Simulation summary

Formula & Case & Functional & Remark & d(La–O) between the attacked and leaving atoms [angstrom] & Internuclear distance r between the attacked lanthanum and the oxygen of the attacking molecule [angstrom] & Distance d(O–H) between the molecule's O and the H being transferred [angstrom] & Distance between the leaving-group oxygen and the transferring hydrogen [angstrom] \\
\hline
a-La₂O₃ & reaction La-O + H2O → La-OH + H-O of one molecule with one La-O bond, at one 2.34 Å bond picked as typical, with the attacked La bonded to 7 O, and the leaving O to 4 La at angles of 96°, 102° and 102° to the bond, in the product & r2SCAN+rVV10 & a learned potential made the glass; other bonds change too; the attacked bond doesn't fully break; the search may have missed a lower form & 2.51 & 2.72 & 1.45 & 1.04 \\